Task: estimate the HSE06 hybrid DFT result for Al on Si's site next to N on O's site in alpha-quartz SiO2 [P3221] (charge 0, spin 1, about C1 symmetry, nucleus: O with 2 Si at 1.59 to 1.62 Å, 2.68 Å from the atom with the most spin).
Answer: isotropic ¹⁷O hyperfine constant A$_{iso}$ -0.79 MHz, anisotropic ¹⁷O hyperfine coupling constant b (A∥ = a + 2b) -3.00 MHz, ¹⁷O nuclear quadrupole coupling e²Qq/h -5.25 MHz, η$_Q$ 0.32, net spin within the atom's Voronoi cell 0.035 electrons and spin-up minus spin-down s occupation in the atom's PAW sphere 0.001 electrons

Q: What does HSE06 hybrid DFT give for S on O's site in monoclinic HfO2 [P21/c] (charge +3, spin 1/2, on the O site with 3 Hf at a mean 2.08 Å, about C1 symmetry, nucleus: O with 1 S at 1.98 Å and 3 Hf at 2.12 to 2.20 Å, 1.98 Å from the atom with the most spin) (remark: this charge is never the stable one)?
A: The isotropic ¹⁷O hyperfine constant A$_{iso}$ is -39.4 MHz, the anisotropic ¹⁷O hyperfine coupling constant b (A∥ = a + 2b) is -24.0 MHz, the ¹⁷O nuclear quadrupole coupling e²Qq/h is -4.75 MHz, the η$_Q$ is 0.14, the net spin within the atom's Voronoi cell is 0.146 electrons and the spin-up minus spin-down s occupation in the atom's PAW sphere is 0.005 electrons.